Calculated properties

Task: estimate the HISS result for Cl on C's site in 4H-SiC (P63mc) (on the hexagonal site of C, net spin 0 μB at charge +3 and 1 μB at charge +2, in a metastable form at charge +3) (remark: such values missed their lab check).
Answer: luminescence band width at 0 K for capture of a hole by the defect with charge +2 0.48 eV

Q: What does r²SCAN give for Hf on Si's site next to Mg on Si's site in beta-Si3N4 (P63/m) (charge 0, C1 symmetry, local vibrational mode: the highest of 4, mostly of atoms other than the defect's Mg)?
A: The ν_harm(¹⁵N) − ν_harm(¹⁴N) for substitution of one N at a distance of 1.90 Å from the defect Mg is -25.1 cm^-1.

Task: estimate the harmonic transition-state theory on RPBE//rev-vdW-DF2 result for the reaction Mo(acac)* + O* → Mo* + CH3C(O)2CHC(CH3)O* on Mo(110) (acac: acetylacetonate) (remark: only an estimate, as no saddle converged).
Answer: log₁₀(k1/s⁻¹), forward step, per site with θ = 1 for each adsorbed reactant, T = 200 °C -3.4, log₁₀(k1/s⁻¹), forward step, per site with θ = 1 for each adsorbed reactant, T = 300 °C -0.7, log₁₀(k1/s⁻¹), forward step, per site with θ = 1 for each adsorbed reactant, T = 400 °C 1.2 and log10 of the reverse reaction rate per site in s⁻¹ at unit coverages and 300 °C 12.1

Q: What does ωB97X-D3(BJ) give for gaseous GeHI3⁺ (doublet, rearranged, cation of: triiodogermane)?
A: The minimum I atomic spin population (Hirshfeld) is -0.01 and the highest iodine atomic spin population (Hirshfeld) is 0.50.

Q: What does optB88-vdW//rev-vdW-DF2 give for the reaction Rh(C2H4)2(acac)* + O* → Rh(CH3C(O)CHC(CH2)O)(C2H4)2* + OH* on Rh(111) (acac: acetylacetonate) (remark: the same calculation in rev-vdW-DF2 missed its lab check)?
A: The E_act vs. separately adsorbed reactants is 1.05 eV.

Q: What does scalar-relativistic LDA give for a two-atom system of uncharged B and Sb in free space (lowest electronic state found, classical scattering by the repulsive part of the potential, by centre-of-mass energy) (remark: not checked against measurements)?
A: The MTCS at 100 eV is 2.62 Å², the MTCS at 300 eV is 1.47 Å², the MTCS at 1000 eV is 0.691 Å² and the MTCS at 3000 eV is 0.293 Å².

Q: What does transition-state theory on rev-vdW-DF2//r2SCAN+rVV10 give for MoOCl4 adsorbed on amorphous SiO2 with 4.1 Si-CH3 groups/nm² (1.45 nm² cell) (remark: not checked against measurements; one patch of a glass that a learned potential made; the slab may have a lower form)?
A: The activation energy of non-dissociative desorption at 250 °C (Arrhenius) is 0.40 eV, the 150 °C rate constant for desorption as the intact molecule, as log10(k/s⁻¹) is 12.0 and the 250 °C rate constant for desorption as the intact molecule, as log10(k/s⁻¹) is 13.0.

Q: What does HSE06 give for O interstitial in amorphous In-Ga-Zn-O (In:Ga:Zn = 2:3:1) (at a site where it rests at charge 0 as a peroxide ion, with O bonded to In at 2.11 Å, In at 2.17 Å, and O bonded to In at 2.12 Å, In at 2.12 Å) (remark: a learned potential made the glass; not checked against measurements, and a related check on crystals missed; one site in one model)?
A: The trap level Et − Ev (0/2-) is 1.19 eV.

Task: estimate the TASK result for an O vacancy near the interface of amorphous HfO2 on amorphous InGa3Zn2O8 (0.7 Å into the amorphous InGa3Zn2O8 from interface 2, at a site bonded to 1 Ga + 1 Hf + 1 Zn) (remark: one site in one model; not converged with the cell's size; a lower structure may be missing; the same calculation in HSE06 missed its lab check).
Answer: U_eff = E(q+1) + E(q−1) − 2E(q) at q = +1 -1.57 eV

Q: What does HSE06 give for arsenic on the nitrogen site in Al7GaN8 (#8) (an ordered alloy, on the 2a site with 3 Al + 1 Ga neighbours at a mean 1.91 Å) (remark: the host's gap may be too narrow)?
A: The trap level Et − Ev (+/0) is 1.19 eV and the trap depth Ec − Et (+/0) is 4.03 eV.

Task: estimate the r²SCAN result for F on O's site in amorphous Ga2O3 (charge -1, as a fluoride ion, with two electrons trapped near it, with F bonded to Ga at 1.80 Å, Ga at 2.12 Å) (remark: a learned potential made the glass; the ion has left its site, so it's more like an interstitial near a neutral vacancy).
Answer: highest defect-mode frequency in the harmonic, fixed-host approximation 559 cm^-1 and q_Bader of that F -0.78 e

Q: What does PW6B95-D3(BJ)//ωB97X-D3(BJ) give for the ligand redistribution YCl3(g) + AlH3(g) → YHCl2(g) + AlH2Cl(g) (remark: not checked against measurements)?
A: The ΔH of reaction at 298 K is 69.8 kJ/mol.